[r2SCAN + SOC] ordered Ga0.8Al0.2Sb (#160), positive charge carriers (holes) (remark: The undoped crystal's own electrons and holes change the coefficient by 10 μV/K or more up to 10¹⁸ per cm³ at 600 K and up to 10¹⁹ at 900 K, and the second set's often at heavier doping and lower temperature too. Those values, of which some even have their sign reversed, hang on the gap, and on giving electrons and holes the same relaxation time. r2SCAN usually makes a gap too narrow. HSE06 gives these bands a gap of 0.76 eV): maximum PF/τ at 600 K with a Seebeck coefficient of at least 100 μV/K in magnitude = 10 ×10¹⁰ W/(m K² s), maximum PF/τ at 900 K with a Seebeck coefficient of at least 100 μV/K in magnitude = 22 ×10¹⁰ W/(m K² s)
[r2SCAN] orthorhombic molybdenum monoboride, calculated at 300 K (remark: metallic, and in good metals electrons carry most of the heat; the lattice part leaves out scattering by electrons, so may be too high): Wiedemann–Franz estimate of κ_e at room temperature = 58 W/mK, lattice thermal conductivity along the a axis within a single 100 nm grain = 24 W/mK, lattice thermal conductivity along the b axis within a single 100 nm grain = 20 W/mK, κ_L along c in a single 100 nm grain = 22 W/mK
[HSE06 + SOC] Na3SnSi3O9F (#12), positive charge carriers (holes) (remark: The holes are so heavy that they may hop rather than move in bands, which the calculation assumes): peak relaxation-time-normalized power factor at room temperature = 5.6 ×10¹⁰ W/(m K² s), peak relaxation-time-normalized power factor at 600 K = 6.4 ×10¹⁰ W/(m K² s), peak relaxation-time-normalized power factor at 900 K = 7.1 ×10¹⁰ W/(m K² s)
[HSE06 + SOC] Ba2BiInO6 (#225), positive charge carriers (holes): thermopower at 900 K for a doping level of 1e+18 cm⁻³ = 161 uV/K, thermopower at 900 K for a doping level of 1e+19 cm⁻³ = 617 uV/K, thermopower at 900 K for a doping level of 1e+20 cm⁻³ = 434 uV/K, thermopower at 900 K for a doping level of 1e+21 cm⁻³ = 243 uV/K